rev-vdW-DF2 gives CH$_3$NCH$_2$ bound to the Si-terminated (210) face of HfSi (unit cell with b < c < a) (remark: this method missed its lab check on binding energies) a harmonic free energy of adsorption at 10 Pa (200 °C) of -0.34 eV, a harmonic free energy of adsorption at 10 Pa (300 °C) of -0.06 eV and a harmonic free energy of adsorption at 10 Pa (400 °C) of 0.21 eV.
optB88-vdW//rev-vdW-DF2 gives Co/Si-terminated CoSi$_2$(110) with adsorbed Si$_2$Cl$_6$ (remark: the same calculation in rev-vdW-DF2 missed its lab check on binding energies) a harmonic free energy of adsorption at 10 Pa (200 °C) of 0.57 eV, a harmonic free energy of adsorption at 10 Pa (300 °C) of 0.83 eV and a harmonic free energy of adsorption at 10 Pa (400 °C) of 1.08 eV.
optB88-vdW//rev-vdW-DF2 gives Pt(CH$_3$)$_2$(CO)$_2$ adsorbed at the (011) face of PtSi with Si termination (axis convention b < a < c) (remark: the same calculation in rev-vdW-DF2 missed its lab check on binding energies) a harmonic free energy of adsorption at 10 Pa (200 °C) of -0.05 eV, a harmonic free energy of adsorption at 10 Pa (300 °C) of 0.23 eV and a harmonic free energy of adsorption at 10 Pa (400 °C) of 0.50 eV.
r²SCAN+rVV10//rev-vdW-DF2 predicts that CpH adsorbed on Mo/N-terminated β-Mo2N(001) (remark: the same calculation in rev-vdW-DF2 missed its lab check on binding energies) has a harmonic free energy of adsorption at 10 Pa (200 °C) of -1.61 eV, a harmonic free energy of adsorption at 10 Pa (300 °C) of -1.32 eV and a harmonic free energy of adsorption at 10 Pa (400 °C) of -1.03 eV.
r²SCAN+rVV10//rev-vdW-DF2 gives Mo(CO)6 on Mo(321) (remark: the same calculation in rev-vdW-DF2 missed its lab check on binding energies; some starts fell apart, so it may be short-lived) a harmonic free energy of adsorption at 10 Pa (200 °C) of -4.52 eV, a harmonic free energy of adsorption at 10 Pa (300 °C) of -4.19 eV and a harmonic free energy of adsorption at 10 Pa (400 °C) of -3.87 eV.
rev-vdW-DF2 predicts that SiClF3 adsorbed on Si-terminated Mo5Si3(110) (remark: this method missed its lab check on binding energies) has a harmonic free energy of adsorption at 10 Pa (200 °C) of 0.89 eV, a harmonic free energy of adsorption at 10 Pa (300 °C) of 1.11 eV and a harmonic free energy of adsorption at 10 Pa (400 °C) of 1.34 eV.
optB88-vdW//rev-vdW-DF2 gives the Zn(C$_2$H$_5$)Cl/Ir(111) adsorption system (remark: the same calculation in rev-vdW-DF2 missed its lab check on binding energies; a bond is so stretched that an adsorbate may be little more than its pieces; some starts fell apart, so it may be short-lived) a harmonic free energy of adsorption at 10 Pa (200 °C) of -0.46 eV, a harmonic free energy of adsorption at 10 Pa (300 °C) of -0.23 eV and a harmonic free energy of adsorption at 10 Pa (400 °C) of 0.00 eV.
optB88-vdW//rev-vdW-DF2 gives adsorbed SiBr$_3$N(CH$_3$)$_2$ on Si-terminated tetragonal MoSi$_2$(112) (remark: the same calculation in rev-vdW-DF2 missed its lab check on binding energies) a harmonic free energy of adsorption at 10 Pa (200 °C) of 0.39 eV, a harmonic free energy of adsorption at 10 Pa (300 °C) of 0.70 eV and a harmonic free energy of adsorption at 10 Pa (400 °C) of 0.99 eV.